DFT results

* oxygen vacancy in amorphous In–Ga–Zn–O (In:Ga:Zn = 2:1:2), 161-atom model no. 1, EF = E_CBM, chemical potential from ½O2: r2SCAN (remark: a learned potential made the glass; not checked against measurements) minimum formation energy among the sites for charge +2 1.52 eV, minimum formation energy among the sites for charge 0 2.83 eV
* wurtzite AlN with Sc on 41.7% of the cation sites, (0001) film at +1% biaxial strain, one quasi-random Al28Sc20N48 cell, single domain: PBEsol (remark: not checked against measurements; functionals disagree widely) substrate-clamped piezoelectric constant d33,f in the out-of-plane direction 32.33 pm/V
* Ge-site-doped SiGe (F-43m) with 8.7×10²⁰ Al atoms per cm³ (3.7% of that sublattice), periodically doped ordered alloy, neutral impurities, r2SCAN cell parameters from before doping, excluding SOC: r2SCAN (remark: not checked against measurements) M_rms·V_cell for dopant scattering of holes (q = 0.65 Å⁻¹, states 0.43 eV from Ev) 42 eV Å³
* amorphous In-Ga-Zn-O (In:Ga:Zn = 2:1:3), O atom (neighbours Ga at 1.81 Å (which has 4 O), Zn at 2.03 Å (4 O), In at 2.13 Å (4 O), Zn at 2.37 Å (4 O); 3.45 Å from the defect) at an O vacancy (charge +1; the missing O was bonded to 2 In and 1 Zn; nearest metals In at 2.1 Å, In at 2.3 Å, Zn at 2.3 Å, In at 3.0 Å and In at 3.2 Å): r2SCAN (remark: a learned potential made the glass; this form is never the stable one in HSE06) integrated s spin density within the atom's PAW sphere 0.005 electrons, p spin population ρp inside the atom's PAW sphere 0.046 electrons
* amorphous In-Ga-Zn-O (In:Ga:Zn = 2:2:1), O atom (of a hydroxyl; neighbours Ga at 2.02 Å (which has 5 O), Zn at 2.07 Å (4 O), In at 2.48 Å (6 O); H at 0.979 Å; 0.98 Å from the defect) at interstitial H (charge +1; as a hydroxyl; nearest metals Ga at 2.5 Å, Zn at 2.6 Å, In at 2.8 Å, In at 2.8 Å and In at 3.0 Å), broadening of 1 eV, energy axis shifted so the ZnO peak matches experiment: LAK with a full core hole on r2SCAN geometries (remark: such values missed their lab check; a learned potential made the glass) O K-edge onset energy (σ = 0.25 Mb) 533.63 eV, centroid energy of the O K-edge absorption spectrum between 528 and 548 eV 538.99 eV, O K-edge XAS peak position (only peak) 537.2 eV
* the reaction HF* → F* + H* on Al-terminated θ-CuAl2(001) precovered with 10.9 F per nm², 1.46 nm² cell: harmonic transition-state theory on optB88-vdW//rev-vdW-DF2 (remark: the same calculation in rev-vdW-DF2 missed its lab check on clean surfaces' barriers; the layer has a lower arrangement that the search missed; the barrier may be too high, as the path starts above the reactants' lowest state; the surface itself rearranges; counts from the reactant's rearranged layer; the top may be too high, as its layer is in a higher form than the reactant's; the search may have missed a lower arrangement of the layer; may include a further rebuilding of the surface; any barrier to entering the layer is left out; the saddle is mainly another motion than the bond's breaking) log10(sr) at 300 °C, with sr the reactive sticking coefficient without blocking by the layer -2.0
* gas-phase dissociative ionization e⁻ + ZnCl(iPr-amd) → Zn(iPr-amd) + Cl⁺ + 2 e⁻, iPr-amd: N,N'-diisopropylacetamidinato: B2GP-PLYP-D3(BJ)//ωB97X-D3(BJ) (remark: not checked against measurements) thermodynamic energy threshold E_thr at 0 K 17.55 eV
* low quartz (SiO2), As(Si)-Mg(Si), charge 0, spin 1/2, about C1 symmetry, nucleus: O with 1 Si at 1.61 Å and 1 Mg at 1.87 Å, 2.57 Å from the atom with the most spin: HSE06 (remark: HSE06, which gave the structure, may spread the hole too far) p contribution to the site's PAW-sphere spin magnetisation 0.320 electrons
* amorphous indium gallium oxide with an atomic In:Ga ratio of 3:1, In atom (bonded to 6 O; 3.81 Å from the defect) at an O vacancy holding one H (charge +1; as H on metal; the missing O was bonded to 3 In and 1 Ga; nearest metals Ga at 1.7 Å, In at 2.2 Å, In at 2.5 Å, Ga at 3.3 Å and In at 3.4 Å): LAK on r2SCAN geometries (remark: such values missed their lab check, which had only other elements; a learned potential made the glass) ¹¹⁵In NMR quadrupolar coupling parameter C_Q -160 MHz
* NiSi(010)/TiN(111)/NiSi(010) sandwich with MnP-type NiSi and 7 atomic planes of N-terminated rock-salt TiN, bottom-to-top order, 4:15:4 commensurate interface supercell (surface cells per layer), max. strain 3.7%, layer-to-layer twist of close-packed rows 5°, then 5°: r2SCAN (remark: an idealized interface) interlayer distance between the lower NiSi and TiN 1.59 Å, smallest silicon-nitrogen distance between the lower NiSi and the TiN 1.72 Å, smallest silicon-titanium distance between the lower NiSi and the TiN 2.79 Å, smallest nickel-nitrogen distance between the lower NiSi and the TiN 1.84 Å, smallest nickel-titanium distance between the lower NiSi and the TiN 2.70 Å
* film of HfO2 on SiO2-covered Si(110), mean line of the regular Si atoms inside the amorphous SiO2 on the channel's lower face in a stack: HSE06 ΔSCF (remark: one small model of the interface; includes this model's interface dipole) Si 2p core-electron binding energy (CEBE) from the Si VBM, with one-line calibration to experiment 102.41 eV
* HfO2 (space group #14), monoclinic baddeleyite phase, a < b < c, β = 100°, [001] tension, all other stress components relaxed: r2SCAN true tensile stress at 1% strain 2.08 GPa, true tensile stress at 2.5% strain 5.85 GPa, true tensile stress at 5% strain 12.5 GPa, true tensile stress at 6.2% strain 15.4 GPa, true tensile stress at 7.2% strain 16.8 GPa, true tensile stress at 7.5% strain 16.9 GPa
* Si3Ge (P-4m2) with P on 4.17% of the Si sites (1.5×10²¹ cm⁻³), ordered alloy, periodic array of neutral dopants, site beside 4 Si, at the undoped r2SCAN lattice, site symmetry -42m, no spin-orbit coupling: TASK on r2SCAN geometries (remark: the same calculation in HSE06 missed its lab check; another form is close in energy, and other methods may prefer it; the sampled k-points may miss some valleys) Fermi level with the valence band maximum set to zero 1.381 eV, m*_opt (electrons) 0.464 mₑ, unscreened Drude plasma energy 2.12 eV
* an O vacancy with added H near the interface of amorphous SiO2 on amorphous InGaZnO4 (model 2), 1.7 Å into the amorphous SiO2 from interface 1: HSE06 (remark: one site in one model; includes a wider rearrangement of the stack; the passivant doesn't stay bonded at the defect; binding against interstitial H probably comes from the glass's unlike sites, not an attraction; an unsure charge correction; not checked against measurements) EB, positive when bound, relative to interstitial H 5.0 Å deep in amorphous SiO2, EF at the centre of the amorphous InGaZnO4 gap 1.54 eV
* otherwise H-covered Si(001)-2×1, reaction SiH4(g) → SiH3* + H* (dissociative adsorption; SiH3 goes to the Ge atom and H to the Si atom) at the two atoms of one dimer (bare Si and bare Ge), 2.36 nm² cell: transition-state theory on ωB97M-V//r2SCAN+rVV10 with a CCSD(T) cluster correction (remark: r2SCAN+rVV10 missed its lab check on barriers) log₁₀ of the rate of crossing the barrier from the gas, per free site, in s⁻¹, at p = 1 Torr and T = 400 °C 2.0, log₁₀ of the rate of crossing the barrier from the gas, per free site, in s⁻¹, at p = 1 Torr and T = 600 °C 2.3, log₁₀ of the rate of crossing the barrier from the gas, per free site, in s⁻¹, at p = 1 Torr and T = 800 °C 2.5, log₁₀ of the rate of crossing the barrier from the gas, per free site, in s⁻¹, at p = 1 Torr and T = 1000 °C 2.7, log k (base 10, s⁻¹) referenced to the adsorbed state, T = 400 °C 9.3, log k (base 10, s⁻¹) referenced to the adsorbed state, T = 600 °C 9.9
* amorphous In-Ga-Zn-O (In:Ga:Zn = 3:1:1), O atom (bonded to 1 In, 1 Ga and 2 Zn; 3.44 Å from the defect) at an O vacancy (charge 0; the missing O was bonded to 2 In and 1 Zn; nearest metals In at 1.3 Å, In at 2.2 Å, Zn at 2.8 Å, Ga at 3.2 Å and In at 3.5 Å): r2SCAN (remark: not checked against measurements; a learned potential made the glass; includes a lasting rearrangement of the glass; with the core hole its sign may differ) O 1s binding energy shift in the initial-state approximation, relative to the O mean in the pristine film 0.73 eV, initial-state O 1s core-level binding energy shift relative to the same atom in the defect-free structure 0.26 eV
* HBr adsorbed on hydroxylated wurtzite ZnO(10-10), with 3.0 terminal OH, 3.0 bridging OH and 3.0 H2O per nm², coverage 0.75 per nm², reacted: split into Br (unbound) and H (on O), 1 Br-H bond opened: HSE06-D3//r2SCAN+rVV10 (remark: not checked against measurements) energy of reactive adsorption from the gas phase, negative for exothermic adsorption -1.48 eV
* a-Si3N4 with 4.3 NH2/nm² and 4.3 NH/nm², reaction Hacac → acac* + H* (by O-H scission, opening one of the surface's Si-N bonds; Hacac = acetylacetone (enol)), A = 1.16 nm², P = 10 Pa: transition-state theory on HSE06-D3(BJ)//r2SCAN+rVV10 (remark: r2SCAN+rVV10 missed its lab check on sticking probabilities; its edge-sharing tetrahedra may be unusually reactive; one patch of a glass that a learned potential made; the product can fall back, so it assumes a further step that takes 1 s; the slab has a lower form; with estimated vibrations) log10 of the site-normalised net rate (s⁻¹) at 150 °C, parallel reactions not considered -7.8, log10 of the site-normalised net rate (s⁻¹) at 250 °C, parallel reactions not considered -9.1, log10 of the site-normalised net rate (s⁻¹) at 350 °C, parallel reactions not considered -10.0, log10 of the site-normalised net rate (s⁻¹) at 450 °C, parallel reactions not considered -10.7
* hydrolytic cleavage of the Si–H bond in SiH3-H in liquid water, direct mechanism in pure water, no adduct, 3 extra explicit H2O: LC-ωPBE-D3(BJ)/SMD//B3LYP-D4 (remark: this method missed its lab check; the change with temperature is unreliable) log10 of the reaction rate per bond in 1/s from the Eyring equation for pure water at 80 °C -7.0, log10 of the reaction rate per bond in 1/s from the Eyring equation for pure water at 160 °C -4.7
* LaPd (space group #63), a < c < b: PBEsol + Boltzmann transport with electron-phonon scattering (remark: the same calculation in r2SCAN missed its lab check) electrical resistivity due to phonon scattering at 295 K, current along a 21.1 micro-ohm cm, ρb(295 K), phonon-limited 26.4 micro-ohm cm, c-axis phonon-limited resistivity at 295 K 15.8 micro-ohm cm, phonon-limited electrical resistivity at 295 K from the direction-averaged conductivity 20.2 micro-ohm cm, electron mean free path at 295 K, ρλ/ρph 6.00 nm
* exchange reaction Si(CH3)4(g) + BH3(g) → SiH(CH3)3(g) + BH2CH3(g): CCSD(T)//ωB97X-D3(BJ) (remark: not checked against measurements) Δ‡H at 298 K (singlet PES, referenced to separated reactants) 59.6 kJ/mol
* gas-phase dissociative ionization e⁻ + Zn(OH)(Me-amd) → Zn(OH) + Me-amd⁺ (rearranged) + 2 e⁻, Me-amd: N,N'-dimethylacetamidinato: B2GP-PLYP-D3(BJ)//ωB97X-D3(BJ) (remark: not checked against measurements) thermodynamic energy threshold E_thr at 0 K 11.84 eV
* Pca2₁ HfO2 with 3.12% Mg on cation sites, compensated by vacancies on 1.56% of O sites, (001) film, +1% biaxial strain, Hf31MgO63 SQS cell, homogeneous polarization switching via the tetragonal phase: r2SCAN (remark: not checked against measurements; the tetragonal structure is distorted) ferroelectric switching barrier 65.9 meV per formula unit, relative energy of the reversed state (initial state = 0, dopants not redistributed) 8.9 meV per formula unit, Ps = ΔP/2 along the c axis 44.9 μC/cm²
* 4H-SiC, Mg(Si)-V(C), hexagonal Si site plus cubic (k) C site, M(q = +1) = 1 μ_B, M(q = 0) = 0 μ_B: r2SCAN (remark: such barriers missed their lab check, and real ones can be far lower) classical hole capture barrier at charge 0 from the configuration coordinate diagram 0.03 eV, hole capture barrier from Marcus theory (initial charge state 0) 0.03 eV